Q: What does one-shot HSE06 on r²SCAN+rVV10 orbitals and geometries give for a free-standing (101) film of 5 cation layers cut from tetragonal (P42/nmc) ZrO2 (indexed on a 3.6 × 3.6 × 5.2 Å cell, with 2 × (O replaced by NH) on each face per 45 Å² cell) (remark: not checked against measurements)?
A: The surface energy (mean of both faces, relative to the crystal and free NH3 and H2O at 0 K) is 1.8 J/m², the energy relative to the bulk monoclinic (P21/c) phase and free NH3 and H2O at 0 K is 621.2 meV per cation, the energy of the crystal that it was cut from relative to the bulk monoclinic (P21/c) phase is 96.6 meV per cation and the energy change from the bare film (per O replaced by NH, taking up NH3 and giving off H2O, negative if favorable) is 0.977 eV.

Q: What does PBE0-D3(BJ)//ωB97X-D3(BJ) give for the gas-phase ion-pair formation e⁻ + TiCl(NMe2)2 → TiCl(NMe2)⁺ + NMe2⁻ + e⁻ (remark: not checked against measurements)?
A: The thermochemical threshold energy at 0 K is 9.69 eV.

Q: What does rev-vdW-DF2 give for surface-bound NH3 on (210)-oriented TiSi (silicon termination, axial lengths b < c < a) (remark: this method missed its lab check)?
A: The adsorption energy (negative if bound) is -1.20 eV.

Q: What does harmonic transition-state theory on rev-vdW-DF2 give for the surface reaction IrH(CO)3_ads → Ir(CO)3_ads + H_ads on single-crystal Ir(111) (remark: this method missed its lab check on barriers)?
A: The log10 of the forward rate constant in s⁻¹ (200 °C) is 12.3, the log10 of the forward rate constant in s⁻¹ (300 °C) is 12.5, the log10 of the forward rate constant in s⁻¹ (400 °C) is 12.7 and the log10 of the backward rate constant in s⁻¹ (300 °C, per site at unit coverages) is 10.8.

Q: What does one-shot HSE06 on r²SCAN+rVV10 orbitals and geometries give for a wurtzite AlN (0001) slab model (space group P63mc, 3 cation layers, no substrate) ((2×2) cell, OH⁻(ads) on the (+) face, H⁺(ads) on the (−) face, 3 of each per 33 Å²) (remark: not checked against measurements; sensitive to the arrangement of H; the k-mesh can miss a band edge)?
A: The electron affinity (from the bulk band edge, polarization's positive face) is 0.44 eV and the electron affinity (from the bulk band edge, polarization's negative face) is -0.40 eV.

Task: estimate the PBEsol on HSE06 geometries result for Ga on Si's site next to interstitial H in α-quartz SiO2 (space group P3221) (charge -1, spin 1/2, about C1 symmetry, nucleus: O with 2 Si at 1.61 to 1.62 Å, 3.27 Å from the atom with the most spin) (remark: this charge is never the stable one).
Answer: isotropic ¹⁷O hyperfine coupling a -16.7 MHz, axial ¹⁷O hyperfine coupling b (A∥ = a + 2b) -1.42 MHz, quadrupole coupling eQVzz/h of ¹⁷O -5.09 MHz and net spin on the atom (in its Voronoi cell) 0.024 electrons

Task: estimate the HSE06 result for oxygen interstitial near the heterointerface of an amorphous HfO2 film on amorphous SiO2 (1.8 Å into the amorphous HfO2 from interface 2, bonded to 4 Hf at charge +2, bonded to 2 Hf + 1 Si at charge -2, Fermi level at the VBM of amorphous HfO2, against O2 molecules) (remark: one site in one model; includes a wider rearrangement of the stack; the defect moves or rebonds away from this site; not converged with the cell's size; not checked against measurements).
Answer: formation energy (charge +2) -1.88 eV, formation energy (charge +1) -0.22 eV, formation energy (charge 0) 0.74 eV and formation energy (charge -1) 2.84 eV

Task: estimate the PBEsol result for complex of one Si atom on an Pd site and one Pd vacancy in Pd2Si (space group #189) (remark: not checked against measurements; its lowest form is 2 × Pd vacancy plus Si interstitial; may not be converged with the cell's size; may depend on the cell's size; the crystal distorts easily, so it may depend on the cell).
Answer: binding energy (positive if they attract) (2 × Pd vacancy and Si interstitial) 0.16 eV

Task: estimate the r²SCAN+rVV10 result for Ta adatom on free-standing 1H-MoTe2 monolayer with a Mo monovacancy (remark: not checked against measurements; leaving the opening costs more).
Answer: barrier to pass through the sheet from its deepest site 7.47 eV

Q: What does r²SCAN+rVV10 give for the reaction C3H8Cl2NSi* + H* → C3H9Cl2NSi at a full inhibitor layer of trichloro(propyl)silane (bound by Si(nPr)Cl3 + H* → SiC3H7Cl2* + HCl; 2.6 per nm²) on amorphous Si3N4 with 4.3 NH2 and 4.3 NH per 100 Å² of surface (1.16 nm² periodic slab model) (remark: this method missed its lab check on layers' densities and losses; its edge-sharing tetrahedra may be unusually reactive; one patch of a glass that a learned potential made; the slab has a lower form)?
A: The activation barrier is 2.75 eV.

Q: What does r²SCAN give for Y-doped polar orthorhombic ZrO2 (Pca2₁) with Y on 6.25% of cation sites and charge-compensating vacancies on 1.56% of O sites (ε = +1% (biaxial), (111) film, Zr30Y2O63 SQS supercell, uniform P reversal along the tetragonal-mediated path) (remark: the same calculation in r2SCAN+rVV10 missed its lab check; real films switch at far lower fields)?
A: The intrinsic coercive field from the path's steepest slope (forward) is 6.6 MV/cm and the intrinsic coercive field from the path's steepest slope (backward) is 5.1 MV/cm.

Task: estimate the HSE06 on r²SCAN geometries result for P_N at a c-type screw threading dislocation in GaN (space group #186) (b = [0001], u = [0001], lowest-energy core of those found, linear defect density 1/(10.4 Å)) (remark: the same calculation in r2SCAN missed its lab check in Si; the core shifts or is rebuilt, so it depends on the defects' spacing).
Answer: binding energy to the dislocation (positive if they attract, Fermi level 1.36 eV above the valence band) 4.01 eV and binding energy to the dislocation (positive if they attract, Fermi level 3.07 eV above the valence band) 3.11 eV

Q: What does rev-vdW-DF2//r²SCAN+rVV10 give for SiMe3Cl adsorbed on Si(100)-(2×1), with one F on each dimer atom (coverage 0.85 per nm², intact) (remark: not checked against measurements)?
A: The adsorption energy (negative if bound) is -0.45 eV.

Task: estimate the optB88-vdW//r²SCAN+rVV10 result for tricarbonyl(1,3-cyclohexadiene)ruthenium adsorbed on a full inhibitor layer of trimethoxy(propyl)silane (bound by Si(nPr)(OMe)3 → SiC6H15O3* + ½ H2; 1.9 per nm²) on bare Ru(0001) (1.57 nm² cell) (remark: not checked against measurements; it binds more strongly between the inhibitors).
Answer: molecular adsorption energy (negative if bound) -0.83 eV

Task: estimate the PBEsol ΔSCF on r²SCAN+rVV10 geometries result for an N atom (bonded to N and O) of intact adsorbed N2O on (111)-oriented CoSi2 with a bare surface ending in the atomic planes Si, Co, Si (surface coverage 0.91 nm⁻²) (remark: its lab check passed, but had no case like this; at best metastable, as a reacted form is lower).
Answer: core-level N 1s binding energy (from the Fermi level, calibrated to one measured line) 399.65 eV

Q: What does optB88-vdW//r²SCAN+rVV10 give for trimethoxy(phenyl)silane adsorbed on a-Al2O3 (7.2 OH/nm²) (2.22 nm² periodic slab model) (remark: not checked against measurements; one patch of a glass that a learned potential made; the slab has a lower form)?
A: The molecular adsorption energy (negative if bound) is -1.83 eV.